formula & system & method & remark & result \\
\hline
the gas-phase reaction GaH2 → GaH + H & - & ωB97M-V//PBE0-D3(BJ) & not checked against measurements & bond dissociation enthalpy at 298 K 164.1 kJ/mol; Gibbs energy of reaction at 298 K and 1 bar 137 kJ/mol; Gibbs energy of reaction at 500 K and 1 bar 119 kJ/mol; Gibbs energy of reaction at 700 K and 1 bar 99 kJ/mol \\
gas-phase reaction BCl2(OiPr) → BCl2 + OiPr & - & ωB97M-V//PBE0-D3(BJ) & not checked against measurements & bond dissociation enthalpy at 298 K 579.8 kJ/mol; Gibbs energy of reaction at 298 K and 1 bar 525 kJ/mol; Gibbs energy of reaction at 500 K and 1 bar 487 kJ/mol; Gibbs energy of reaction at 700 K and 1 bar 449 kJ/mol \\
gas-phase reaction AlMe2I → AlMeI + Me & - & ωB97M-V//PBE0-D3(BJ) & not checked against measurements & bond dissociation enthalpy at 298 K 349.2 kJ/mol; Gibbs energy of reaction at 298 K and 1 bar 305 kJ/mol; Gibbs energy of reaction at 500 K and 1 bar 273 kJ/mol; Gibbs energy of reaction at 700 K and 1 bar 242 kJ/mol \\
gas-phase reaction Cu(acac)(PEt3) → Cu(acac) + PEt3 & acac: acetylacetonato & PBE0-D3(BJ) & this method missed its lab check & bond dissociation enthalpy at 298 K 189.1 kJ/mol; reaction entropy at 298 K and 1 bar 160 J/(mol K) \\